Calculated properties

| Compound | Symmetry | Theory | Remark | Result |
|---|---|---|---|---|
| Mg3Mn2HgSe6 | P3m1 | HSE06 | not the ground state; without LO-TO splitting | highest phonon wavenumber at q = 0 (without LO–TO splitting) 317 cm⁻¹ |
| orthorhombic Zr₂AuZn | Pmm2, #25 | PBEsol | - | electronic DOS in a window of about ±0.2 eV centered on the Fermi energy 0.922 states/eV per atom; ⟨vF⟩ 2.981 10⁵ m/s; shear modulus (VRH average) 28.66 GPa; isotropic Young's modulus in the Voigt–Reuss–Hill (VRH) scheme 79.77 GPa; direction-averaged Drude plasma frequency 3.971 eV; ρ0λ averaged over transport directions 13.38 10⁻¹⁶ Ω m² |